Calculations on CdBiO2Cl (P21/m) with PBE+D3(BJ) yield a computed lowest direct band-gap energy E_dir of 3.076 eV.